Q: What does r²SCAN give for Sr₂MnRhSi₂ [P4̄m2]?
A: The volumetric mass density is 4.37 g/cm³, the cohesive energy is 4.19 eV/atom and the DOS at the Fermi level is 0.292 per eV per atom.